Computed values

compound, space group, case, measured, method, remark, surface energy [J/m²]
Mg2CdZnO4(11-20) slab, R3m, slab thickness = 7.8 Å, -, PBE+D3(BJ), doubtful: it includes the strain energy of another functional's geometry, 2.3
Ga5P4Sb(100) slab, Imm2, slab thickness = 8.0 Å, -, DFT (PBEsol), doubtful: it includes the strain energy of another functional's geometry, 0.7
BaPb3(0001) slab, R-3m, slab thickness = 14.3 Å, -, DFT (PBE), doubtful: it includes the strain energy of another functional's geometry, 0.4
BiPd(11-20) slab, P63/mmc, slab thickness = 8.5 Å, -, rVV10, doubtful: it includes the strain energy of another functional's geometry, 0.9
dhcp Al, P63/mmc, "(10-11) surface, 7.8 Å film", "Al (fcc, Fm-3m): mean surface energy 1.1 J/m²", EAM (force field), -, 1.0
FeNiB2(010) slab, Pmn21, slab thickness = 10.2 Å, -, DFT-LDA, doubtful: it includes the strain energy of another functional's geometry, 3.2
B3Al2As5(100) slab, C2, slab thickness = 4.1 Å, -, DFT (PBEsol), doubtful: it includes the strain energy of another functional's geometry, 1.1
W5Re2(110) slab, C2/m, slab thickness = 4.3 Å, -, DFT (PBEsol), -, 3.5